Computed values

At the r2SCAN meta-GGA level, BaCrO$_6$Te (C2) (at 300 K) shows a lattice thermal conductivity (a) of 4.0 W/(m K), a lattice thermal conductivity (b) of 3.8 W/(m K) and a lattice thermal conductivity (c) of 2.2 W/(m K).
According to r2SCAN+rVV10, α-arsenic(III) selenide (at 300 K) has a frequency below which heat is carried (50%) of 37 cm-1 and a frequency below which heat is carried (90%) of 83 cm-1.
According to r2SCAN meta-GGA, BiGd$_6$O$_{12}$ (R-3) has a mean phonon frequency of 285 cm-1, a Debye temperature of the mean phonon frequency of 547 K, a widest phonon gap of 29 cm-1, a zero point energy of 53.1 meV/atom and an isochoric specific heat at 298 K of 0.294 J/(g K).
At the r2SCAN meta-GGA level, BaC$_8$N$_8$Pt$_2$Rb$_2$ (P4/mmm) shows a rms displacement along one axis at 298 K (Rb) of 0.187 Å, a rms displacement along one axis at 298 K (Ba) of 0.127 Å, a rms displacement along one axis at 298 K (Pt) of 0.136 Å, a rms displacement along one axis at 298 K (C) of 0.153 Å and a rms displacement along one axis at 298 K (N) of 0.191 Å.
At the r2SCAN + spin-orbit coupling level, free carriers (electrons) in SSe$_3$Si$_2$ (Cm) shows a Seebeck coefficient at 900 K (doping 1e+18 per cm³) of -632 μV/K, a Seebeck coefficient at 900 K (doping 1e+19 per cm³) of -435 μV/K, a Seebeck coefficient at 900 K (doping 1e+20 per cm³) of -243 μV/K and a Seebeck coefficient at 900 K (doping 1e+21 per cm³) of -96 μV/K.
According to r2SCAN and HSE06, CuGd$_3$S$_7$Si (P6$_3$) has a strongest infrared line of 255 cm-1, a strongest infrared line's intensity of 1331 km/mol, a total infrared intensity of 5130 km/mol and a highest polar longitudinal frequency of 572 cm-1.
At the r2SCAN meta-GGA level, BaMgNbO$_6$Y (P1) shows a largest Pockels coefficient of 4.47 pm/V, a largest n3r of 38.6 pm/V and a largest n3r over the permittivity along the field of 2.01 pm/V.
At the HSE06 + spin-orbit coupling level, free carriers (electrons) in CGeO$_7$Y$_2$ (P-1) shows a Seebeck coefficient at 300 K (doping 1e+18 per cm³) of -430 μV/K, a Seebeck coefficient at 300 K (doping 1e+19 per cm³) of -237 μV/K, a Seebeck coefficient at 300 K (doping 1e+20 per cm³) of -84 μV/K and a Seebeck coefficient at 300 K (doping 1e+21 per cm³) of -34 μV/K.
According to r2SCAN meta-GGA, BiO$_6$TaZr (P-31c) has a highest polar longitudinal frequency of 685 cm-1.
At the r2SCAN meta-GGA level, Ga$_2$S$_2$Se (Imm2) shows a rms displacement along one axis at 0 K (Ga) of 0.044 Å, a rms displacement along one axis at 0 K (Se) of 0.046 Å and a rms displacement along one axis at 0 K (S) of 0.051 Å.
At the r2SCAN meta-GGA level, chalcopyrite zinc tin nitride (at 300 K) shows a cubic forces at classical thermal displacements percent of harmonic of 16, a four phonon percent of heat carrying phonons scattering of 6 and a tunnelling percent of conductivity of 1.
According to r2SCAN+U, GaInMnO$_4$ (Imma) (at 300 K) has a median free path (heat carriers) of 170 nm, a median speed (heat carriers) of 3.3 km/s and a median lifetime (heat carriers) of 44 ps.
According to r2SCAN meta-GGA, monoclinic praseodymium copper sulfide (PrCuS2) (P2_1/c) (at 300 K) has a lattice thermal conductivity within one 100 nm grain (a) of 0.83 W/(m K), a lattice thermal conductivity within one 100 nm grain (b) of 1.0 W/(m K) and a lattice thermal conductivity within one 100 nm grain (c) of 0.93 W/(m K).
According to HSE06 + spin-orbit coupling, free carriers (electrons) in AgLa$_3$O$_6$ (P2/m) has a highest power factor over relaxation time (300 K) of 8.6 ×10¹⁰ W/(m K² s), a highest power factor over relaxation time (600 K) of 18 ×10¹⁰ W/(m K² s) and a highest power factor over relaxation time (900 K) of 25 ×10¹⁰ W/(m K² s).
At the r2SCAN + spin-orbit coupling level, Bi$_4$S$_3$Se$_3$ (Pmc2$_1$) (remark: The undoped crystal's own electrons and holes change the coefficient by 10 μV/K or more up to 10¹⁹ per cm³ at 900 K, and the second set's often at heavier doping and lower temperature too. Those values hang on the gap, and on giving electrons and holes the same relaxation time. r2SCAN usually makes a gap too narrow. HSE06 gives these bands a gap of 1.11 eV) shows a undoped Seebeck coefficient with scattering by density of states (600 K) of -415 μV/K and a undoped Seebeck coefficient with scattering by density of states (900 K) of -357 μV/K.
At the r2SCAN+rVV10 level, H$_4$O$_6$P$_2$Sr (P-1) (remark: without LO-TO splitting) shows a top optical phonon of 3256 cm⁻¹.
According to r2SCAN+rVV10, rock-salt europium(II) telluride has a vibrational free energy (50 K) of 15 meV/atom, a vibrational free energy (100 K) of 7 meV/atom, a vibrational free energy (200 K) of -24 meV/atom, a vibrational free energy (298 K) of -68 meV/atom, a vibrational free energy (600 K) of -246 meV/atom and a vibrational free energy (1000 K) of -543 meV/atom.
According to r2SCAN+rVV10, Mg$_2$STe (I-42d) (at 300 K) has a lattice thermal conductivity within one 100 nm grain (a) of 3.9 W/(m K), a lattice thermal conductivity within one 100 nm grain (b) of 3.9 W/(m K) and a lattice thermal conductivity within one 100 nm grain (c) of 3.8 W/(m K).
At the r2SCAN meta-GGA level, La$_2$O$_2$Pd (I4/mmm) shows an electronic permittivity of 14.4, an ionic permittivity of 24.1, a refractive index of 3.80, a birefringence of 1.482, a reflectance below the gap of 0.340 and an electronic polarisability of 20.2 Å³ per formula unit.
At the r2SCAN meta-GGA level, B$_2$NbO$_6$Rb (Pmn2$_1$) shows an energy of formation of -2.70 eV per atom.
According to HSE06 + spin-orbit coupling, free carriers (electrons) in C$_5$H$_4$Cl$_2$Cu$_3$N$_3$ (P2$_1$/m) has a highest power factor over relaxation time (300 K) of 6.0 ×10¹⁰ W/(m K² s), a highest power factor over relaxation time (600 K) of 10 ×10¹⁰ W/(m K² s) and a highest power factor over relaxation time (900 K) of 12 ×10¹⁰ W/(m K² s).
At the r2SCAN meta-GGA level, Al$_2$Ba$_3$Ge$_2$ (Immm) shows a superconducting temperature at other mu star (0.10) of 0.23 K and a superconducting temperature at other mu star (0.16) of 0.00 K.
At the HSE06 + spin-orbit coupling level, BaSrMgAsP (Cmc21) shows a undoped conductivity over relaxation time (a, 900 K) of 0.00065 ×10¹⁸ per Ω m s, a undoped conductivity over relaxation time (b, 900 K) of 0.00017 ×10¹⁸ per Ω m s and a undoped conductivity over relaxation time (c, 900 K) of 0.00030 ×10¹⁸ per Ω m s.
According to HSE06 hybrid DFT, KP$_2$S$_6$Sm (P2$_1$) has an electronic permittivity of 4.52, a refractive index of 2.13, a birefringence of 0.080, a reflectance below the gap of 0.130 and an electronic polarisability of 31.5 Å³ per formula unit.